formula	space group	system	measured	theory	remark	result
trigonal Ba₂₄Zr₅MoO₃₆	P-3, trigonal	-	-	r²SCAN	-	bulk modulus B_0 84 GPa
tetragonal In₂AsP	P-4m2, tetragonal	(112) facet	-	the study of adsorption in HSE06+D4 (starting from r2SCAN's structures)	-	adsorption energy ΔE_H calculated with HSE06+D4 0.24 eV
hexagonal NdPdCd	P-62m, hexagonal	-	-	r²SCAN	4f moments left out	magnetic moment 0.00 μ_B/atom
Sr2Ga	C2/m	(001) surface	-	r2SCAN+rVV10	-	work function Φ 2.50 eV
Sillén-type BaBiO₂Br	Cmcm, orthorhombic	(010) facet	-	r2SCAN+rVV10	-	surface energy γ 0.44 J/m²
beta-tungsten monoboride	Cmcm, orthorhombic	dilute Pd dopant	-	r²SCAN	-	enthalpy of dissolution per Pd atom 1.03 eV; solution energy of Pd at the solubility limit 1.26 eV; ΔV per Pd atom 0.6 Å³
Na2MgGeTe4	I-42m	-	-	r²SCAN	-	lowest E_f (antisite pair) 0.66 eV
cubic La₄Zn₂N	Fd-3m, cubic	neutral vacancy on the N sublattice (V_N), N-rich	-	r²SCAN	-	defect formation enthalpy ΔH_f 3.03 eV
trigonal zirconium phosphite	P-3m1, trigonal	-	-	r2SCAN+D4	-	heat of formation -2.33 eV atom⁻¹
Ti2AgBe2	P4/mbm	(110) surface	-	r²SCAN	-	work function Φ 3.84 eV
triclinic Sr₁₆Y₇Bi₈SnO₄₈	P-1, triclinic	-	-	r2SCANh	-	heat of formation -2.58 eV atom⁻¹
tetragonal Ce₅Sn₃	I4/mcm, tetragonal	(301) facet	-	r2SCAN+rVV10	-	surface energy γ 1.07 J/m²
NiAs-type manganese antimonide	-	-	formation enthalpy -27.2 kJ/mol, or -0.141 eV/atom (hexagonal, 298 K)	r²SCAN	-	heat of formation -0.23 eV atom⁻¹
tetragonal ThPt₂Zn₄	I4/mmm, tetragonal	-	-	r²SCAN	-	magnetic moment 0.00 μ_B/atom
La16NiSi11	P-4	(112) surface, no spin	-	r²SCAN	-	surface energy γ 0.95 J/m²
ZrPd2Zn	Pmmn	-	-	r²SCAN	-	bulk modulus B_0 158 GPa